Computed values

r2SCAN+rVV10 gives an isolated Ta adatom on fully H-terminated diamond(111), one H per top C atom a distance to the closest H atom at the energetically most favorable site of 2.40 Å, a vertical adatom height in the most favourable adsorption site, referenced to the clean surface's outermost atom of 2.40 Å, a Bader charge at the lowest-energy site of 0.04 e and an absolute Hirshfeld spin moment of the adatom at its most stable site of 2.89 Bohr magnetons.